Simulation summary

- ordered CuIn0.5Ga0.5TeSe [C2], point defect V_Te, at the defect's most favorable μ limit: r2SCAN+rVV10 with HSE06 band edges (remark: further charges may be stable) energy of defect formation with the Fermi level at the gap centre 2.14 eV
- HfO2 [Pca2_1], H_i–V_Hf center: HSE06 total magnetization for charge state q = -1 0 μ_B, total magnetization for charge state q = -3 0 μ_B
- BaHg [Pm-3m], (110) surface, ending in BaHg over BaHg: r²SCAN E_vac − E_F 2.49 eV
- barium tetragermanate-type BaSi4O9 [P321], point defect F_O, 6g site at (0.26, 0.74, 0.68), under growth conditions most favorable to the defect: r2SCAN with HSE06 band edges energy of defect formation with the Fermi level at the gap centre 0.48 eV
- La5Si2Bi2 [Cmce], (100) surface, top layer Bi, then 2 La: r2SCAN+rVV10 E_surf 0.73 J/m2
- triclinic RuP4: r2SCAN with HSE06 band edges p-type pinning energy E_pin(p) − E_VBM -0.34 eV, E_C − E_F at the n-type dopability limit -0.49 eV
- ordered Cd0.5Zn0.5Se [Pmn2_1], point defect Pm_Cd, at the defect's most favorable μ limit: r2SCAN+rVV10 with HSE06 band edges energy of defect formation with the Fermi level at the gap centre 0.79 eV
- GaAl7N8 [Cm], Si on Al's site, site 4b at 0.25 0.25 0.5: HSE06 (remark: further charges may be stable) (+1/0) thermodynamic transition level above the valence band edge 5.17 eV, (+1/0) thermodynamic transition level below the conduction band edge 0.06 eV